DFT results

1. Co2AgAl (P3m1): PET-OMat-S (machine-learned potential) compression modulus 137 GPa
2. In5Ga3NAs7 (R3): PET-OMat-S (machine-learned potential) compression modulus 51 GPa
3. TiCu2Ge (P4/mmm): SevenNet-l3i5 (machine-learned potential) compression modulus 126 GPa
4. half-Heusler LiMgBi: PET-OMAD-S (machine-learned potential) compression modulus 31 GPa
5. CsNa2TaS4 (I-42m): PET-MAD-S 1.6+D3(BJ) (machine-learned potential) compression modulus 25 GPa
6. Na2LiAu3C6 (R32): PBEsol compression modulus 39 GPa
7. ZrTa3W8 (P3m1): EAM (force field) compression modulus 231 GPa
8. CsRbRuCl4Br2 (I-4m2): MACE-MPA-0 (machine-learned potential) compression modulus 8 GPa
9. InGaAl3Sb5 (Imm2): PET-OMat-S (machine-learned potential) compression modulus 44 GPa
10. FeCo4Ni4 (I4/mmm): PET-OMat-S (machine-learned potential) compression modulus 182 GPa
11. CaPdAs2 (Cmcm): PBEsol compression modulus 82 GPa
12. SrCaPdGa (Amm2): PBEsol compression modulus 35 GPa
13. La3Zn2Al (P4/mmm): PBEsol compression modulus 52 GPa
14. Nb6Mo5Al (Immm): PET-MAD-S 1.6 (machine-learned potential) compression modulus 156 GPa
15. Mn2Sn3Pb (Fmm2): MACE-MPA-0 (machine-learned potential) compression modulus 46 GPa
16. ordered In0.625Ga0.375Se (Pm): PET-OMat-S+D3(BJ) (machine-learned potential) compression modulus 29 GPa